Simulation summary

Formula, Symmetry, Case, Functional, Remark, Density of states N(E) averaged over approximately EF ± 0.4 eV [states/eV per atom]
Ni₃PtSi₄, Pm, "silver at the nickel position (site 2 of 3), 1 in 12", r2SCAN meta-GGA, -, 0.288
WMoO2S2, P-6m2, "F substituting for S, 1 in 8", r2SCAN meta-GGA, "doubtful: the average over energy may be far from the value at the Fermi level itself, and can even change the other way", 0.148
TiTaSi₂, P-6m2, "neutral silicon vacancy defect, 36-atom cell", DFT (PBEsol), -, 0.583
ordered W₀.₇₅Mo₀.₂₅, Cmmm, "zirconium at the tungsten position (site 4 of 4), 8.33% Zr", DFT (PBEsol), -, 0.479
cementite-type Pd₃P, -, "tellurium at the phosphorus position, 1 in 8", r2SCAN+D3(BJ)-ATM, -, 0.357
A15-type V₃Ge, -, "gallium at the germanium position, 1 in 8", r2SCAN meta-GGA, -, 1.222
BaPt5, P6/mmm, -, r2SCAN meta-GGA, "doubtful: the average over energy may be far from the value at the Fermi level itself, and can even change the other way", 0.656
Si₇C, R3, "arsenic at the carbon position, 1 in 4", RPBE, -, 0.188